Computed values

When Sc2RuAg (space group Fm-3m) is calculated with DFT (r2SCAN) (remark: metallic, and in good metals electrons carry most of the heat), the K/G is 2.98, the longitudinal sound velocity v$_{L}$ is 5.03 km/s, the transverse sound velocity is 2.42 km/s, the Debye sound velocity v$_{D}$ is 2.72 km/s, the θ$_{D}$ is 310 K and the minimum lattice thermal conductivity κ$_{min}$ is 0.80 W/mK. We ran DFT (r2SCAN) on PdV3S6 (space group P-1) and found that its N(E$_{F}$) is 0.34 per eV per atom.